First-principles data

According to r²SCAN, an O atom (bonded to 3 In and 1 Zn; 2.79 Å from the defect) at interstitial H (charge -1; as H on metal; nearest metals Zn at 1.6 Å, Ga at 1.8 Å, In at 3.0 Å, In at 3.2 Å and Zn at 3.3 Å) in amorphous indium gallium zinc oxide with an atomic ratio of In:Ga:Zn = 2:1:1 (remark: such values missed their lab check; a learned potential made the glass; usually not the lowest form at this charge) has an oxygen-17 quadrupolar coupling C_Q of 2.74 MHz and a ηQ of 0.32. According to r²SCAN with semicore states, an O atom (bonded to 1 In, 1 Ga and 1 Zn at 1.79 to 2.05 Å) in a-InGaZnO4 obtained at a quenching rate of 3 K ps⁻¹ (defect-free, quenched sample 2) (remark: such values missed their lab check; a learned potential made the glass) has an oxygen-17 quadrupolar coupling C_Q of 4.49 MHz. At the r²SCAN level, an O atom (bonded to 1 In and 2 Ga; 2.78 Å from the defect) at interstitial H (charge -1; as H on metal; nearest metals Ga at 1.6 Å, In at 2.5 Å, In at 2.7 Å, Ga at 3.2 Å and Ga at 3.3 Å) in amorphous indium gallium zinc oxide with an atomic ratio of In:Ga:Zn = 3:2:1 (remark: such values missed their lab check; a learned potential made the glass; usually not the lowest form at this charge; includes a lasting rearrangement of the glass) shows an oxygen-17 quadrupolar coupling C_Q of 5.02 MHz and a ηQ of 0.37.